First-principles data

compound, symmetry, functional, result
Al3PtRhRu, "Amm2, #38", r²SCAN+SOC, theoretical band gap 0.00 eV
GeKP, "R3m, #160", TASK, theoretical band gap 1.70 eV
ZnHg2SeTe2, P3m1, DFT-LDA, lowest Γ-point phonon frequency excluding acoustic modes (imaginary reported as negative) 21.82 cm⁻¹
Cd3Pt4Cu, I4/mmm, PET-OMAD-S (machine-learned potential), lowest Γ-point phonon frequency excluding acoustic modes (imaginary reported as negative) 70.64 cm⁻¹